DFT results

Ga4AlP2As3 [Imm2] / DFT-r2SCAN / vL (polycrystal) 5.688 km/s / polycrystalline shear wave velocity 3.337 km/s / Debye temperature from elastic constants 394.4 K
PtPdTa6 [Pm-3] / DFT-PBEsol / heat of formation -0.30 eV per atom